Simulation summary

According to r²SCAN+D3(BJ)-ATM, ilmenite-type zinc metatitanate in R-3 ((0001) biaxial strain, ε = -1.2%) has a lowest zone-center optical phonon frequency (negative if imaginary) of 145.0 cm⁻¹, a mean electronic dielectric constant ε_∞ of 5.303, a static refractive index n(0) averaged over directions of 2.303 and a double refraction (n_e − n_o) of -0.203. According to AM05, AlCd₄GaPd₂ in P-6m2 has a DOS within ~0.2 eV of E_F of 0.224 states/eV per atom. At the DFT (r2SCAN) level, Br₄CaCs₂I₂Mg in I4/mmm shows a V/N of 37.2 Å^3/atom. According to PET-OMAD-S (machine-learned potential), ordered SrS₀.₅Se₀.₅ in R-3m has an E_f of -2.14 eV/atom. At the PET-OMat-S (machine-learned potential) level, Sn3Pb5 in P-43m shows a V/N of 41.0 Å^3/atom. At the PET-OMat-S+D3(BJ) (machine-learned potential) level, AlBeN₂PSi in Cc shows a compression modulus of 162 GPa. At the DFT-PBEsol level, Cd₄SSeTe₂ in R3m (+1% (0001) biaxial strain, out-of-plane dimension fixed) (remark: without LO-TO splitting) shows an ω_max(Γ) of 259 cm⁻¹. At the DFT-PBEsol level, L1₁-ordered CuPt (+4.5% (11-20) biaxial strain, out-of-plane dimension fixed) shows a DOS within ~0.2 eV of E_F of 0.472 states/eV per atom, an average Fermi velocity of 6.985 10⁵ m/s, an elastic strain energy of 76.42 meV/atom and an average in-plane stress (σ_xx + σ_yy)/2 (tensile > 0) of 17.93 GPa. According to PBEsol+SOC, CuO₄V₂ in Fd-3m (remark: not the ground state) has a net magnetic moment μ of 0.40 μ_B/atom. According to DFT-PBEsol, CFe₂Ga₂Y in P4/mmm ((001) biaxial strain, ε = +3%) has a lowest zone-center optical phonon frequency (negative if imaginary) of 131.7 cm⁻¹. According to r²SCAN+D3(BJ)-ATM, BNT (NaBiTi₂O₆) in P4mm has a V/N of 12.4 Å^3/atom. According to hybrid DFT (HSE06), Ti6Zn2AlIn3 in I4mm has a DOS within ~0.4 eV of E_F of 0.612 states/eV per atom. At the DFT-PBEsol level, NiHf in P21/m shows a DOS within ~0.2 eV of E_F of 0.629 states/eV per atom and an average Fermi velocity of 3.111 10⁵ m/s. At the DFT (r2SCAN) level, Ba2CuAu in P63/mmc (+1.5% uniaxial strain along [1-100]) shows a lowest zone-center optical phonon frequency (negative if imaginary) of 10.23 cm⁻¹. According to GFN1-xTB (tight binding), Al₄AsP₂Sb in R3m ((0001) biaxial strain, ε = +1.5%) has an elastic strain energy of 4.151 meV/atom and an average in-plane stress (σ_xx + σ_yy)/2 (tensile > 0) of 1.948 GPa. At the optPBE-vdW level, MgAgGaTe3 in Cm shows a V/N of 33.0 Å^3/atom.